Computed values

Compound	Symmetry	Functional	Result
Sc$_{6}$Ir$_{5}$Ge	Immm	r2SCAN	d$_{NN}$(Sc–Ir) 2.76 angstrom; d$_{NN}$(Sc–Ge) 2.82 angstrom
K$_{3}$Bi$_{2}$(PO$_{4}$)$_{3}$	C2/c	r2SCAN	d$_{NN}$(P–O) 1.53 angstrom; d$_{NN}$(Bi–O) 2.25 angstrom; d$_{NN}$(K–O) 2.65 angstrom
C$_{3}$H$_{8}$NNaO$_{6}$S	P2$_{1}$/c	r2SCAN+rVV10	d$_{NN}$(O–H) 0.97 angstrom; d$_{NN}$(N–H) 1.03 angstrom; d$_{NN}$(C–H) 1.09 angstrom; d$_{NN}$(C–O) 1.26 angstrom; d$_{NN}$(O–S) 1.46 angstrom; d$_{NN}$(Na–O) 2.29 angstrom
TiVPt$_{2}$	P4/mmm	r2SCAN	d$_{NN}$(Ti–Pt) 2.76 angstrom; d$_{NN}$(V–Pt) 2.76 angstrom
BaMnO2I	Cmcm	r2SCAN+U+rVV10	d$_{NN}$(Mn–O) 1.90 angstrom; d$_{NN}$(Ba–O) 2.70 angstrom; d$_{NN}$(Mn–I) 3.35 angstrom
Ni6OF11	Amm2	r2SCAN+U	d$_{NN}$(Ni–O) 1.91 angstrom; d$_{NN}$(Ni–F) 1.99 angstrom
La6RhIrIn2	R-3	r2SCAN	d$_{NN}$(La–Ir) 2.83 angstrom; d$_{NN}$(La–Rh) 2.83 angstrom; d$_{NN}$(La–In) 3.33 angstrom
TlBaI3	R-3	r2SCAN+rVV10	d$_{NN}$(Ba–I) 3.41 angstrom; d$_{NN}$(Tl–I) 3.47 angstrom
Sr$_{2}$CaGa$_{2}$Ge$_{2}$	Immm	r2SCAN	shortest Ga–Ga bond length 2.39 angstrom; d$_{NN}$(Ga–Ge) 2.52 angstrom; d$_{NN}$(Sr–Ge) 3.25 angstrom; d$_{NN}$(Ca–Ga) 3.36 angstrom
NaZn$_{4}$P$_{3}$	R$\bar{3}$m	r2SCAN	d$_{NN}$(Zn–P) 2.34 angstrom; d$_{NN}$(Na–P) 3.03 angstrom
CaZn$_{2}$AlSi	Imm2	r2SCAN	d$_{NN}$(Zn–Si) 2.41 angstrom; shortest Zn–Zn bond length 2.54 angstrom; d$_{NN}$(Zn–Al) 2.55 angstrom; d$_{NN}$(Ca–Si) 3.12 angstrom
Na$_{2}$Pd$_{2}$PaS$_{4}$	C2/m	r2SCAN	d$_{NN}$(Pd–S) 2.37 angstrom; d$_{NN}$(Pa–S) 2.67 angstrom; d$_{NN}$(Na–S) 2.90 angstrom
BaGaAs	Cm	r2SCAN+rVV10	d$_{NN}$(Ga–As) 2.64 angstrom; d$_{NN}$(Ba–As) 3.32 angstrom
MgCo(OH)$_{2}$Cl$_{2}$	P3m1	r2SCAN+U+rVV10	d$_{NN}$(O–H) 0.97 angstrom; d$_{NN}$(Co–O) 2.09 angstrom; d$_{NN}$(Mg–O) 2.09 angstrom; d$_{NN}$(Co–Cl) 2.51 angstrom; d$_{NN}$(Mg–Cl) 2.54 angstrom
NaAlH3	Imm2	r2SCAN	d$_{NN}$(Al–H) 1.64 angstrom; d$_{NN}$(Na–H) 2.27 angstrom
Ba$_{2}$Ca$_{3}$Bi$_{4}$	P2$_{1}$/c	r2SCAN+rVV10	d$_{NN}$(Ca–Bi) 3.09 angstrom; shortest Bi–Bi bond length 3.17 angstrom; d$_{NN}$(Ba–Bi) 3.43 angstrom
MoAlSb	I4mm	r2SCAN	d$_{NN}$(Al–Sb) 2.76 angstrom; d$_{NN}$(Mo–Al) 2.79 angstrom
ZrNbAu2Ge4	P4mm	r2SCAN	shortest Au–Au bond length 2.71 angstrom; shortest Ge–Ge bond length 2.71 angstrom; d$_{NN}$(Au–Ge) 2.75 angstrom; d$_{NN}$(Nb–Ge) 2.79 angstrom; d$_{NN}$(Zr–Ge) 2.80 angstrom
ScAu$_{4}$	I4/m	r2SCAN	shortest Au–Au bond length 2.88 angstrom; d$_{NN}$(Sc–Au) 2.90 angstrom
SrLaON	Pbcm	r2SCAN	d$_{NN}$(La–N) 2.44 angstrom; d$_{NN}$(La–O) 2.46 angstrom; d$_{NN}$(Sr–O) 2.47 angstrom
SbF$_{3}$	Imm2	r2SCAN+rVV10	d$_{NN}$(Sb–F) 1.94 angstrom
In$_{7}$Te	Fm$\bar{3}$m	r2SCAN	shortest In–In bond length 3.41 angstrom; d$_{NN}$(In–Te) 3.41 angstrom
Cs$_{2}$In$_{3}$Br$_{8}$	C2/m	r2SCAN+rVV10	d$_{NN}$(In–Br) 2.64 angstrom; d$_{NN}$(Cs–Br) 3.48 angstrom
LaCoGa$_{2}$	Cmcm	r2SCAN	d$_{NN}$(Co–Ga) 2.50 angstrom; d$_{NN}$(La–Co) 2.63 angstrom
PbMoBr$_{6}$	C2/m	r2SCAN+U+rVV10	d$_{NN}$(Mo–Br) 2.61 angstrom; d$_{NN}$(Pb–Br) 2.91 angstrom
NiIn$_{10}$S$_{10}$	Pbam	r2SCAN	d$_{NN}$(In–S) 2.41 angstrom; d$_{NN}$(Ni–In) 2.49 angstrom
PdPuI6	C2/m	r2SCAN+rVV10	d$_{NN}$(Pd–I) 2.66 angstrom; d$_{NN}$(Pu–I) 2.92 angstrom
TlCd$_{2}$InBr$_{6}$	C2/c	r2SCAN+rVV10	d$_{NN}$(Cd–Br) 2.61 angstrom; d$_{NN}$(In–Br) 3.18 angstrom; d$_{NN}$(Tl–Br) 3.31 angstrom
Ba$_{4}$SrAl$_{5}$Ge	P$\bar{6}$m2	r2SCAN	shortest Al–Al bond length 2.69 angstrom; d$_{NN}$(Ba–Al) 3.43 angstrom; d$_{NN}$(Sr–Ge) 3.43 angstrom
NaZnMoF6	P-31c	r2SCAN+U	d$_{NN}$(Zn–F) 2.04 angstrom; d$_{NN}$(Mo–F) 2.07 angstrom; d$_{NN}$(Na–F) 2.31 angstrom
Cs$_{3}$Pb$_{2}$Br$_{9}$	P$\bar{3}$m1	r2SCAN+rVV10	d$_{NN}$(Pb–Br) 2.73 angstrom; d$_{NN}$(Cs–Br) 3.86 angstrom
NaTiI4	P2/m	r2SCAN+U+rVV10	d$_{NN}$(Ti–I) 2.79 angstrom; d$_{NN}$(Na–I) 3.10 angstrom